Computed values

cesium calcium bromide (CsCaBr₃) in Cmcm, thallium substituting for cesium, on 1 of 6 sublattice sites
functional: DFT (r2SCAN)
length of lattice vector a: 4.325 Å
cell parameter along the b axis: 14.82 Å
lattice parameter c: 11.17 Å
average distance from the dopant site to its 8 nearest neighbors: 3.599 Å
per-atom volume change ΔV/V0: -1.119 %

Pt6CuSb in Fm-3m, Bi substituting for Sb, 1 in 4
functional: DFT-PBEsol
DOS near EF (about ±0.4 eV): 0.746 states/eV per atom

RhYMg in P-62m
functional: DFT (r2SCAN)
length of lattice vector a: 7.282 Å
lattice parameter c: 4.032 Å
D_calc: 5.814 g/cc
mean nearest-neighbour distance: 2.811 Å
shortest interatomic distance d_min: 2.681 Å

RhZnSn in F-43m
functional: hybrid DFT (HSE06)
DOS near EF (about ±0.2 eV): 0.411 states/eV per atom
mean magnitude of the group velocity on the Fermi surface: 10.39 10⁵ m/s